Simulation summary

| compound | space group | theory | bulk modulus [GPa] |
|---|---|---|---|
| intermetallic PdNi<sub>2</sub> | I4/mmm | MEAM (force field) | 187 |
| K<sub>6</sub>NbSbSe<sub>8</sub> | R3 | PET-OMat-S (machine-learned potential) | 14 |